Simulation summary

RPBE//r²SCAN+rVV10 run on (101) α-cristobalite SiO2 bearing 4.9 OCH3 groups per nm², etch step (*O)3Si(OCH3) + HF(g) + NH3(g) → (*O)2SiF(OCH3) + *OH + NH3(g) (HF breaking the Si-O back bond, with NH3 as the proton's relay), 1.63 nm² surface cell (remark: not checked against measurements) finished: co-adsorption energy of both molecules before reaction (negative if bound) = -0.32 eV, reaction energy (from the separated reactants to the separated products) = 1.23 eV, reaction energy (from the separated reactants to the separated products, at the best site found) = 0.20 eV, reaction energy (from the separated reactants to the adsorbed products, before desorption) = 1.22 eV
harmonic transition-state theory on optB88-vdW//rev-vdW-DF2 run on step (CH3)2NNH2* → CH3N(CH2)NH2* + H* on TMM-precovered Ru(0001) (2.9 TMM/nm²), 1.02 nm² cell, tmm: trimethylenemethane (remark: the same calculation in rev-vdW-DF2 missed its lab check on clean surfaces' barriers; the barrier may be too high, as the path starts above the reactants' lowest state; may be too fast, as any rise to the separated fragments isn't counted) finished: log10 of the forward rate constant in s⁻¹ (200 °C) = 0.7, log10 of the forward rate constant in s⁻¹ (300 °C) = 2.7, log10 of the forward rate constant in s⁻¹ (400 °C) = 4.2, log10 of the reaction probability per collision from the gas (300 °C, if the layer doesn't block it) = -10.8
rev-vdW-DF2 run on stack of MoS2, WS2 and WS2 (bottom to top) in AbA CaC BcB stacking, stacking listed bottom to top, anions in uppercase, layers strained to a common in-plane lattice constant (remark: not checked against measurements; this method probably binds layers somewhat too strongly) finished: interlayer binding energy (per interface) = 22.48 meV/Å²
DD-r²SCAN run on zinc-blende ZnSe (F-43m), P on Se's site, net spin 1 μB at charge 0 and 0 μB at charge -1 (remark: such barriers missed their lab check, and real ones can be far lower) finished: classical capture barrier from the configuration-coordinate curves (electron capture at charge 0) = 1.16 eV